First-principles data

| Compound | Symmetry | Functional | Result |
|---|---|---|---|
| Ca2NiIr3Sb4 | No. 115 | r2SCAN meta-GGA | unscreened Drude ħω_p 3.87 eV; smallest principal Drude plasma energy ħω_p 2.09 eV; lowest plasmon excitation energy 16.99 eV; plasmonic quality factor −ε_1/ε_2 at 633 nm 0.31; solar absorptance at zero transmittance 43 %; T_vis of a 10 nm film 41 % |
| BaMgPd | No. 62 | r2SCAN meta-GGA | unscreened Drude ħω_p 3.22 eV; smallest principal Drude plasma energy ħω_p 2.94 eV; lowest plasmon excitation energy 6.92 eV; plasmonic quality factor −ε_1/ε_2 at 633 nm 0.52; solar absorptance at zero transmittance 41 %; T_vis of a 10 nm film 41 % |
| ScRhPtIn | I-4m2 | r2SCAN meta-GGA | unscreened Drude ħω_p 5.06 eV; smallest principal Drude plasma energy ħω_p 2.72 eV; lowest plasmon excitation energy 12.76 eV; plasmonic quality factor −ε_1/ε_2 at 633 nm 0.02; solar absorptance at zero transmittance 42 %; T_vis of a 10 nm film 27 % |
| Ca4AsP2 | I-42d | r2SCAN meta-GGA | unscreened Drude ħω_p 1.88 eV; lowest plasmon excitation energy 1.44 eV; energy width of the transparent range above the plasmon 0.00 eV; solar absorptance at zero transmittance 70 %; T_vis of a 10 nm film 87 %; spectral width of the hyperbolic regime 0.00 eV |
| MgPd2In | No. 123 | r2SCAN meta-GGA | unscreened Drude ħω_p 7.43 eV; lowest plasmon excitation energy 11.82 eV; plasmonic quality factor −ε_1/ε_2 at 633 nm 2.0; solar absorptance at zero transmittance 25 %; T_vis of a 10 nm film 58 %; spectral width of the hyperbolic regime 0.00 eV |
| LaSc2Al | No. 123 | r2SCAN meta-GGA | unscreened Drude ħω_p 3.21 eV; lowest plasmon excitation energy 12.29 eV; plasmonic quality factor −ε_1/ε_2 at 633 nm 0.30; solar absorptance at zero transmittance 36 %; T_vis of a 10 nm film 20 %; average interband ε₂ between 800 and 2500 nm 46 |
| Mg3Au2Ga2 | Cmmm | r2SCAN meta-GGA | unscreened Drude ħω_p 7.82 eV; smallest principal Drude plasma energy ħω_p 7.48 eV; lowest plasmon excitation energy 11.31 eV; plasmonic quality factor −ε_1/ε_2 at 633 nm 1.4; solar absorptance at zero transmittance 18 %; T_vis of a 10 nm film 23 % |
| Hf2NiAu3Al2 | No. 156 | r2SCAN meta-GGA | unscreened Drude ħω_p 3.26 eV; smallest principal Drude plasma energy ħω_p 2.06 eV; lowest plasmon excitation energy 14.09 eV; solar absorptance at zero transmittance 50 %; T_vis of a 10 nm film 26 %; spectral width of the hyperbolic regime 0.06 eV |
| UFe8Al4 | No. 139 | r2SCAN meta-GGA | unscreened Drude ħω_p 3.25 eV; smallest principal Drude plasma energy ħω_p 3.12 eV; lowest plasmon excitation energy 16.79 eV; plasmonic quality factor −ε_1/ε_2 at 633 nm 0.36; solar absorptance at zero transmittance 36 %; T_vis of a 10 nm film 21 % |
| TaW4Si10 | No. 139 | r2SCAN meta-GGA | unscreened Drude ħω_p 3.13 eV; smallest principal Drude plasma energy ħω_p 2.31 eV; solar absorptance at zero transmittance 55 %; T_vis of a 10 nm film 23 %; spectral width of the hyperbolic regime 0.00 eV; average interband ε₂ between 800 and 2500 nm 9.3 |
| Zr2InN | No. 194 | r2SCAN meta-GGA | unscreened Drude ħω_p 3.73 eV; smallest principal Drude plasma energy ħω_p 3.61 eV; lowest plasmon excitation energy 14.53 eV; solar absorptance at zero transmittance 45 %; T_vis of a 10 nm film 19 %; spectral width of the hyperbolic regime 0.00 eV |
| SmCoSi | P4/nmm | r2SCAN meta-GGA | unscreened Drude ħω_p 2.33 eV; lowest plasmon excitation energy 15.90 eV; solar absorptance at zero transmittance 50 %; T_vis of a 10 nm film 29 %; average interband ε₂ between 800 and 2500 nm 28 |
| ScRhPtSn | No. 216 | r2SCAN meta-GGA | unscreened Drude ħω_p 5.26 eV; lowest plasmon excitation energy 13.43 eV; solar absorptance at zero transmittance 47 %; T_vis of a 10 nm film 37 %; average interband ε₂ between 800 and 2500 nm 20 |
| La3Au4Al4 | Immm | r2SCAN meta-GGA | unscreened Drude ħω_p 4.07 eV; smallest principal Drude plasma energy ħω_p 3.10 eV; lowest plasmon excitation energy 12.25 eV; plasmonic quality factor −ε_1/ε_2 at 633 nm 0.23; solar absorptance at zero transmittance 41 %; T_vis of a 10 nm film 34 % |
| Pt2NbAl | No. 123 | r2SCAN meta-GGA | unscreened Drude ħω_p 5.72 eV; smallest principal Drude plasma energy ħω_p 4.94 eV; lowest plasmon excitation energy 17.05 eV; plasmonic quality factor −ε_1/ε_2 at 633 nm 0.13; solar absorptance at zero transmittance 40 %; T_vis of a 10 nm film 30 % |
| Zr5Sn3O | No. 193 | r2SCAN meta-GGA | unscreened Drude ħω_p 2.84 eV; smallest principal Drude plasma energy ħω_p 2.19 eV; lowest plasmon excitation energy 16.17 eV; solar absorptance at zero transmittance 49 %; T_vis of a 10 nm film 25 %; spectral width of the hyperbolic regime 0.00 eV |
| Ti2S | Pnma | r2SCAN meta-GGA | unscreened Drude ħω_p 2.76 eV; smallest principal Drude plasma energy ħω_p 2.48 eV; lowest plasmon excitation energy 20.94 eV; plasmonic quality factor −ε_1/ε_2 at 633 nm 0.10; solar absorptance at zero transmittance 40 %; T_vis of a 10 nm film 21 % |
| Ca4PdGe3 | No. 25 | r2SCAN meta-GGA | unscreened Drude ħω_p 3.07 eV; smallest principal Drude plasma energy ħω_p 1.68 eV; lowest plasmon excitation energy 12.42 eV; solar absorptance at zero transmittance 55 %; T_vis of a 10 nm film 30 %; spectral width of the hyperbolic regime 0.15 eV |
| Mg2Rh4GaSi | No. 123 | r2SCAN meta-GGA | unscreened Drude ħω_p 4.76 eV; smallest principal Drude plasma energy ħω_p 4.69 eV; lowest plasmon excitation energy 19.18 eV; solar absorptance at zero transmittance 46 %; T_vis of a 10 nm film 27 %; spectral width of the hyperbolic regime 0.00 eV |
| LaAu2Ge2 | No. 129 | r2SCAN meta-GGA | unscreened Drude ħω_p 4.40 eV; smallest principal Drude plasma energy ħω_p 3.43 eV; lowest plasmon excitation energy 12.86 eV; solar absorptance at zero transmittance 41 %; T_vis of a 10 nm film 21 %; spectral width of the hyperbolic regime 0.00 eV |
| Ti5Ga2Al | No. 139 | r2SCAN meta-GGA | unscreened Drude ħω_p 3.16 eV; smallest principal Drude plasma energy ħω_p 2.30 eV; lowest plasmon excitation energy 16.33 eV; plasmonic quality factor −ε_1/ε_2 at 633 nm 0.03; solar absorptance at zero transmittance 42 %; T_vis of a 10 nm film 25 % |
| CaY2HfAs4 | No. 10 | r2SCAN meta-GGA | unscreened Drude ħω_p 2.06 eV; smallest principal Drude plasma energy ħω_p 1.97 eV; lowest plasmon excitation energy 16.88 eV; solar absorptance at zero transmittance 61 %; T_vis of a 10 nm film 34 %; spectral width of the hyperbolic regime 0.00 eV |
| BaCu5AgP2 | No. 123 | r2SCAN meta-GGA | unscreened Drude ħω_p 4.29 eV; smallest principal Drude plasma energy ħω_p 3.71 eV; lowest plasmon excitation energy 12.25 eV; solar absorptance at zero transmittance 52 %; T_vis of a 10 nm film 35 %; spectral width of the hyperbolic regime 0.00 eV |
| Y2Pt3Zn | No. 194 | r2SCAN meta-GGA | unscreened Drude ħω_p 4.03 eV; smallest principal Drude plasma energy ħω_p 3.26 eV; lowest plasmon excitation energy 11.75 eV; solar absorptance at zero transmittance 42 %; T_vis of a 10 nm film 21 %; spectral width of the hyperbolic regime 0.00 eV |